Calculated properties

Q: What does HSE06 give for Pb5Zr3Ti2O15 (Cm)?
A: The calculated band gap is 3.9 eV.

Task: estimate the r²SCAN+SOC result for Tl2Mg2US6 (C2/m, no. 12).
Answer: valence spin splitting 0.00 meV, valence spin splitting coefficient α 0.00 eV Å, conduction spin splitting 0.00 meV and conduction spin splitting coefficient α 0.00 eV Å